Calculated properties

At the PET-OMAD-S (machine-learned potential) level, tetragonal Mg2GaVP4 (I-4) shows a bulk elastic modulus of 68 GPa. At the PBEsol level, triclinic GeSSe (P1) shows a mean atomic volume of 25 Å3/atom. At the r²SCAN+rVV10 level, CuPbO2 (P4mm) (remark: doubtful) shows an electronic DOS in a window of about ±0.2 eV centered on the Fermi energy of 0.221 states/eV per atom. At the PBE level, monoclinic Co2Ni2GeSi3 (Pm) (-1% biaxial strain in the (001) plane) shows a mean atomic volume of 12 Å3/atom. At the optB88-vdW level, hexagonal WV2ReS8 (P-6m2) (on the lattice of WMo2ReS8) shows an electronic DOS in a window of about ±0.4 eV centered on the Fermi energy of 0.622 states/eV per atom. According to PBE, tetragonal AuCuSb (P4/nmm) (on the lattice of AuCuAs) has a computed band-gap energy of 0.0 eV. According to LDA, trigonal Sc3BN4 (P3m1) has a mean atomic volume of 12 Å3/atom. At the HSE06 level, rhombohedral CuBiSbCl (R3m) (at 1 GPa) shows a computed band-gap energy of 1.2 eV. At the HSE06 level, a sheet of WS2 (+3% biaxial strain in its plane) shows an IP of 6.0 eV. At the PBEsol level, tetragonal AlAg (P4/mmm) shows a bulk elastic modulus of 98 GPa. At the RPBE level, Zr2Sn3S5Se5 (P3m1) shows a computed band-gap energy of 0.6 eV. According to PBEsol, tetragonal PbSi4C3Ge2 (I-4m2) (on the lattice of SnSi4C3Ge2) has an average nearest-neighbour interatomic distance of 2.059 Å and a mean distance d_avg of the 4 nearest atoms from the Pb site of 2.257 Å. At the PBE level, Hf2CoPtSi4 (Pm) (+4.5% biaxial strain in the (001) plane) shows an electronic DOS in a window of about ±0.2 eV centered on the Fermi energy of 0.448 states/eV per atom. According to PBEsol, Nb2CN (P4/mmm) has a cell length a of 3.121 Å, a length of lattice vector c of 4.411 Å, a ρ of 8.186 g/cm^3, an average nearest-neighbour interatomic distance of 2.206 Å, a distance from nitrogen to the closest atom in its first coordination shell of 2.206 Å and a longest center-to-vertex distance in the N coordination polyhedron of 2.207 Å. At the LDA level, rhombohedral FePtNi2 (R-3m) (remark: doubtful: it includes the strain energy of another functional's geometry) shows a ΔEf of 0.0 eV per atom. According to LDA, trigonal TiMoN (P3m1) has an electronic DOS in a window of about ±0.2 eV centered on the Fermi energy of 0.398 states/eV per atom and an average vF of 5.034 10⁵ m/s.